r2SCAN gives Al4 Rh2 Sc5 [Pbam, no. 55] an electronic density of states at the Fermi level N(E_F) of 0.48 per eV per atom.
r2SCAN predicts that Ni1 Pd2 Te2 [Ibam, no. 72] has a V_zz at the Ni nucleus of 2.95 ×10²¹ V/m², a η of the EFG at Ni of 0.55, a magnitude of the Ni quadrupole coupling constant of 11.6 MHz, a highest zero-field quadrupole resonance frequency of the Ni nuclei of 6.06 MHz, a V_zz at the Pd nucleus of -2.90 ×10²¹ V/m² and a η of the EFG at Pd of 0.95.
r²SCAN+rVV10 gives Bi2 Mg1 S4 [Fd-3m, no. 227] a Bi 6s orbital occupancy per atom of 2.0, an occupied Bi 6s band centre relative to the VBM of -9.70 eV, a Bi 6p orbital occupancy per atom of 2.1, a S 3p orbital occupancy per atom of 4.9 and an occupied S 3p band centre relative to the VBM of -2.21 eV.
HSE06 predicts that Ac2 Ba1 Mn1 S5 [I4/mcm, no. 140] has a calculated direct band gap of 2.79 eV and a calculated SOC-corrected band gap of 2.57 eV.